{"compound": "AsHg", "space_group": "R-3m", "method": "r2SCAN+rVV10", "mean Hg Bader volume [Å3]": 30.6, "mean As Bader volume [Å3]": 23.3}
{"compound": "Al5Fe4W", "space_group": "P4/mmm", "method": "r²SCAN", "hyperbolic bandwidth [eV]": 0.00, "absorptive part ε_2 of the interband dielectric function averaged from 800 to 2500 nm": 46}
{"compound": "Cs2HHgO", "space_group": "P2_1/m", "method": "r2SCAN+rVV10", "400–700 nm absorption cross section per volume of a sphere in water in the small-particle limit [μm²/μm³]": 9.2, "700–1350 nm absorption cross section per volume of a sphere in water in the small-particle limit [μm²/μm³]": 34}
{"compound": "Na3O6TlY2", "space_group": "C2/m", "method": "r²SCAN", "electron effective mass m_n* (density of states) [m0]": 0.53, "effective density of states for electrons at room temperature [cm^-3]": 9.8e+18, "spacing of the two lowest CBs [eV]": 3.90, "hole effective mass [m0]": 4.3, "density of states effective mass of holes [m0]": 4.5, "300 K effective density of valence-band states N_V [cm^-3]": 2.4e+20}
{"compound": "In5Sc", "space_group": "Cmmm", "method": "r²SCAN", "unscreened plasma energy of the conduction electrons [eV]": 5.94, "lowest bare plasma energy over all polarisations [eV]": 5.72, "lowest plasmon energy [eV]": 11.77, "Q_LSP (−ε′/ε″) at 633 nm": 0.81, "solar absorptance α_s (opaque) [%]": 23, "VLT (10 nm film) [%]": 14}
{"compound": "LaNiSn3", "space_group": "Pmn2_1", "method": "r²SCAN", "Sn 5s orbital occupancy per atom": 1.5, "DOS-weighted average of E − E_F over occupied Sn 5s states [eV]": -7.46, "Sn 5p orbital occupancy per atom": 2.6, "DOS-weighted average of E − E_F over occupied Sn 5p states [eV]": -2.90}
{"compound": "C30H40S2", "space_group": "P-1", "method": "HSE", "calculated minimum direct band gap [eV]": 3.65, "calculated band gap in the presence of spin-orbit coupling [eV]": 3.47}
{"compound": "Ge2Hf2TaV", "space_group": "Immm", "method": "r²SCAN", "imaginary part of the interband dielectric function at 0.5 eV": 39, "imaginary part of the interband dielectric function at 0.75 eV": 34, "imaginary part of the interband dielectric function at 1 eV": 31, "imaginary part of the interband dielectric function at 1.25 eV": 29, "imaginary part of the interband dielectric function at 1.5 eV": 25, "imaginary part of the interband dielectric function at 2 eV": 23}